DFT results

| formula | space group | theory | energy of formation [eV/atom] |
|---|---|---|---|
| orthorhombic TcMo2Ge3Si3 | Pnma | DFT-r2SCAN | -0.3 |